Simulation summary

## titanium iron aluminum silicide (Ti3FeAl3Si2) (space group No. 157)
r2SCAN meta-GGA results
lattice constant a: 6.391 Å
lattice constant c: 3.725 Å

## Ti2NbMn3 (space group P4/mmm), neutral Nb-on-Mn antisite (next to 8 Ti), 24-atom cell
HSE06 hybrid DFT results
density of states within about 0.4 eV of the Fermi level: 0.460 states/eV per atom
spin polarisation near the Fermi level: -25.06 %
net spin moment of the cell: 8.373 μB
largest spin moment on one atom: 3.723 μB